Calculations on the initial uptake of tricarbonyl(trimethylenemethane)ruthenium after the inhibitor (dimethylamino)trimethylsilane (100 Pa; a layer with a one-molecule gap in each cell wherever it stays) on bare Co(0001) surface relative to amorphous SiO2 with 4.1 OH nm⁻² (precursor at 10 Pa) with transition-state theory on r²SCAN+rVV10 (no better than guessing on published processes) (remark: this method missed its lab check on sticking probabilities; first steps on ideal surfaces, not a film's selectivity; one patch of a glass that a learned potential made; the reference surface relaxed to a lower form; the slab has a lower form; this approach missed its lab check on selectivity; uptake on Co(0001) may be too high; uptake on SiO2 is rough) yield a log10(R_Co(0001)/R_SiO2) for uptake at 150 °C of 18.1.